First-principles data

Compound & Symmetry & Case & Functional & Adsorption energy of whole CO2 in RPBE [eV] \\
\hline
Ca5Ga2As6 & Pbam & (101) surface & RPBE & -1.38 \\
Hf$_3$Cu$_2$Ge$_3$ & Cmcm & (130)-oriented surface & RPBE & -1.99 \\
dysprosium antimonide (DySb) & Fm$\bar{3}$m & (100)-oriented surface & RPBE & -0.09 \\
chalcopyrite lithium indium diselenide & I$\bar{4}$2d & (110)-oriented surface & RPBE & -0.16 \\
K$_2$Zn$_5$As$_4$ & Cmcm & (100)-oriented surface & RPBE & -0.18 \\
ZrNiZn$_4$ & Pmma & (001)-oriented surface & RPBE & -1.21 \\
KMo$_3$Se$_3$ & P6$_3$/m & (10$\bar{1}$0)-oriented surface & RPBE & -0.15 \\
BaPtGe$_3$ & I4mm & (100)-oriented surface & RPBE & -0.45 \\